Computed values

We ran SevenNet-0 (machine-learned potential) on Fe2Co3Ni3 in R-3m and found that its bulk modulus is 112 GPa. When Al₂BiLaO₆ in P4/mmm is calculated with MACE-MPA-0 (machine-learned potential), the bulk modulus is 197 GPa. When Al₂GaN₂As in P3m1 is calculated with PET-OMat-S (machine-learned potential), the bulk modulus is 115 GPa. We ran PBE+D3(BJ) on NbSSe in P63mc and found that its bulk modulus is 53 GPa. When Al₂CuInO₄ in P6̄m2 is calculated with DFT-PBE, the bulk modulus is 154 GPa. We ran PET-MAD-S 1.6+D3(BJ) (machine-learned potential) on AlGaInP₃ in P3m1 and found that its bulk modulus is 76 GPa. We ran RPBE on Pd in Fm-3m and found that its bulk modulus is 148 GPa. Experimentally, it has a bulk modulus of 195 GPa (corrected for zero-point effects). We ran DFT-PBE on zinc-blende InP in F-43m and found that its bulk modulus is 59 GPa. Experiment gives InP (F-43m) a bulk modulus of 72 GPa (zincblende). We ran optB88-vdW on HfSnS4 in P-3m1 (on the lattice of HfSnSe4) and found that its bulk modulus is 14 GPa. When NbTa₂HfC₄ in P2/m is calculated with PET-OMAD-S (machine-learned potential), the bulk modulus is 280 GPa. We ran DFT (r2SCAN) on bromargyrite (silver bromide) and found that its bulk modulus is 46 GPa. In the lab, it shows a bulk modulus of 40.5 GPa (rock salt, single crystal, 300 K, adiabatic, from single-crystal elastic constants, ultrasonic pulse). When In₂PAs in P4̄m2 is calculated with PET-OMat-S (machine-learned potential), the bulk modulus is 53 GPa. When WHfO₄ in P4/mmm is calculated with SevenNet-0 (machine-learned potential), the bulk modulus is 200 GPa. We ran DFT-PBEsol on B2 ZnAg and found that its bulk modulus is 114 GPa. When BiYH₂O₄ in Pm is calculated with MACE-MPA-0 (machine-learned potential), the bulk modulus is 91 GPa. When Ge3SSe2 in P-3m1 is calculated with DFT-PBEsol, the bulk modulus is 69 GPa. When Al₄P₂AsSb in Pmm2 is calculated with GFN1-xTB (tight binding), the bulk modulus is 69 GPa. When W3VSi5 in Imm2 is calculated with SevenNet-0 (machine-learned potential), the bulk modulus is 198 GPa. We ran PET-OMat-S+D3(BJ) (machine-learned potential) on AlGa₄In₂N₇ in Imm2 and found that its bulk modulus is 162 GPa. We ran MACE-MPA-0 (machine-learned potential) on hcp sodium and found that its bulk modulus is 8 GPa. Measurements on Na (bcc, Im-3m) find a bulk modulus of 6.4 GPa. We ran MACE-MPA-0+D3(BJ) (machine-learned potential) on HfSSe in P3m1 and found that its bulk modulus is 36 GPa. When yttrium palladium bismuthide (YPdBi) in F4̄3m (lattice fixed to that of YNiBi) is calculated with revPBE, the bulk modulus is 120 GPa. When TiZr₅N₆ in Pmmm is calculated with PET-OMat-S (machine-learned potential), the bulk modulus is 238 GPa. When strontium pyrotantalate (Sr₂Ta₂O₇) in Fd3̄m is calculated with DFT-PBE, the bulk modulus is 153 GPa.